Computed values

clean Ru(0001), N atom (bonded to C and Mo, and to 2 Ru of the surface) of intact adsorbed Mo(NtBu)2(NMe2)2, coverage = 0.63/nm2 by r2SCAN ΔSCF on r2SCAN+rVV10 geometries (remark: not checked against measurements; partly dissociated, with a bond stretched by over 18%) → core-level N 1s binding-energy shift (relative to N bonded to C and Mo in gaseous Mo(NtBu)2(NMe2)2, after adding the adsorbate-free surface's work function) 0.02 eV, initial-state part of the N 1s shift (relative to N bonded to C and Mo in gaseous Mo(NtBu)2(NMe2)2, after adding the adsorbate-free surface's work function) 2.33 eV, final-state (screening) part of the N 1s shift (relative to N bonded to C and Mo in gaseous Mo(NtBu)2(NMe2)2, after adding the adsorbate-free surface's work function) -2.31 eV
monoclinic HfO2(-111) hydroxylated to 2.3 bridged and 2.3 terminal OH groups/nm², N atom (in C10H31N5Ta; bonded to H, 2 C and Ta; donating an H bond to O) of reacted Ta(NMe2)5 (turned into C10H31N5Ta (with H from the slab, on Hf and O)), coverage = 0.76/nm2 by HSE06 ΔSCF on r2SCAN+rVV10 geometries (remark: not checked against measurements; other products may be lower) → N 1s core-level shift referenced to N with 2 C neighbours and one Ta neighbour in Ta(NMe2)5 vapour, averaged over 5 such atoms 1.74 eV
Si3N4 on the polar faces of GaN, N atom (bonded to 3 Si at 1.66 to 1.85 Å; 1.7 Å from the defect's centre; 3.6 Å into the amorphous Si3N4 from the interface at the N face (000-1) of GaN) at a Si dangling bond (backed by three N) (charge +1; 4.9 Å into the amorphous Si3N4 from the interface at the N face (000-1) of GaN) in a stack by HSE06 ΔSCF (remark: atoms' shifts narrowly missed their lab check; one small model of the interface; includes this model's interface dipole) → E_B(N 1s) − ⟨E_B⟩(N 1s inside defect-free GaN) 1.22 eV
α-cristobalite SiO2(101) slab with single (Q3) silanols at a coverage of 4.9 nm⁻², N atom (in C8H21N2Sn; bonded to 2 C and Sn; accepting an H bond from O; one of 2 alike) of the adsorbed product of the step O-H* + Sn(tBu)(NMe2)3 → O-Sn(tBu)(NMe2)2* + HNMe2, coverage = 0.61/nm2 by PBEsol ΔSCF on r2SCAN+rVV10 geometries (remark: not checked against measurements; the product may have lower forms) → core-level N 1s binding-energy shift (relative to N bonded to 2 C and Sn in gaseous Sn(tBu)(NMe2)3) 0.93 eV